| Formula | Space group | System | Functional | Result |
|---|---|---|---|---|
| Ge2Si | P3m1, no. 156 | - | PET-OMat-S (machine-learned potential) | average volume per atom 22.6 A^3/atom |
| InTe | P6_3/mmc, no. 194 | - | LDA | minimum optical phonon frequency ω_min at the Γ point (imaginary modes negative) 18.50 cm-1 |
| PdPtTe2 | P-3m1, no. 164 | - | revPBE | average volume per atom 22.5 A^3/atom |
| HfSi4C5 | R3m | - | PBE | calculated energy gap 1.27 eV |
| ordered Hf0.5Zr0.5MoN2 | P-6m2, no. 187 | biaxial ε∥ = +1%, (0001) plane | PET-OMat-S (machine-learned potential) | average volume per atom 11.2 A^3/atom |
| ordered Ta0.5Nb0.5As0.5P0.5 | Imm2, no. 44 | uniaxially strained by +3% along [100], zero transverse strain | PBEsol | E(ε) − E(0) 14.26 meV atom⁻¹; uniaxial stress (+ tensile, − compressive) 9.289 GPa |
| PbCaF4 | R-3m, no. 166 | - | PET-MAD-S 1.6+D3(BJ) (machine-learned potential) | minimum optical phonon frequency ω_min at the Γ point (imaginary modes negative) 86.86 cm-1 |
| KMgNdHg | F-43m, no. 216 | - | MS2 | heat of formation 0.10 eV/atom |